Calculated properties

FeCu11Sr3RbO16 (Cm), (0 1 0) surface plane / DFT-r2SCAN / valence band maximum below the vacuum level 4.63 eV
Th3PaC4 (P4/mmm) / r²SCAN+rVV10 / shear modulus of elasticity 77 GPa / E 196 GPa
Fe7Zr4Si (Pnnm) / DFT-r2SCAN / compression modulus 142 GPa
Al6TlZr6C9Sb2 (P-3m1), no spin / r²SCAN+rVV10 / crystal density 6.03 g/cc / cohesive energy 6.28 eV/atom / density of states at the Fermi level 0.212 per eV per atom
Hg8Cd7PtO16 (P21/c), (021) surface / DFT-r2SCAN / surface energy σ 0.43 J/m^2
GaAg2 (P-62m) / DFT-r2SCAN / ΔEf -0.01 eV/atom
AlCaLiN2 (Pmc21) / DFT-r2SCAN / atomic volume 11.1 A^3/atom
Mg2Sr2ON2 (R-3m) / DFT-r2SCAN / ΔEf -1.47 eV/atom